Computed values

formula, space group, system, method, remark, energy per 7-atom cell above the magnetic state with local moments of up to 1.29 μB totaling 8.6 μB [eV]
Rh, Fm-3m, "free-standing 0.43 nm diameter [111] nanowire, 7 atoms per repeat, in a competing spin state with moments of up to 1.38 μB that sum to 9.28 μB", RPBE on rescaled r2SCAN geometries, functionals differ widely on its moments, -0.006